First-principles data

DFT-r2SCAN run on normal Si-Si bond close to the Si(001)/SiO2 interface in model 3, 1.6 Å into the Si from interface 1, total charge 0, reaction: Si-Si + NH3 → Si-NH2 + H-Si (remark: one path at one site in one model; more than one step, with one saddle converged; not checked against measurements) finished: transition-state energy relative to the isolated neutral site and gas-phase NH3 = 2.72 eV
HISS run on regular Si-O bond near the o-Hf0.5Zr0.5O2(100)/a-SiO2 interface, 0.6 Å into the amorphous SiO2 from interface 1, total charge 0, reaction: among the atoms of Si-O + NH3, a step that breaks Hf-O, Hf-O and N-H and forms Hf-O and O-H (remark: one path at one site in one model; a more direct path may be much lower; not checked against measurements) finished: transition-state energy relative to the isolated neutral site and gas-phase NH3 = 1.30 eV